Ti(OiPr)4 adsorbed on TiN(111), with a full layer of O in the places of the next N, coverage 0.68 per nm², intact by rev-vdW-DF2 (remark: an idealized termination; a bond of the surface opens) => shortest interfacial O-Ti bond, adsorbate O to substrate Ti 2.15 Å